We ran r²SCAN on the dilute limit of W doping in ReCoB in Pnma and found that its heat of solution of W on Re's site is -0.71 eV, its heat of solution of W on Re's site at saturation is -0.24 eV and its change of volume by one atom of W on Re's site is 0.9 Å³.